When a 2D sheet of ordered W0.75Mo0.25S2 (+1% uniaxial strain in its plane, at right angles to a shortest lattice vector) is calculated with PBEsol, the VBM depth below vacuum is 5.8 eV.

We ran PET-OMAD-S+D3(BJ) (machine-learned potential) on InSbSe2Te (R3m) and found that its second-order elastic constant C44 is 21.79 GPa and its Hill-averaged Poisson ratio is 0.323.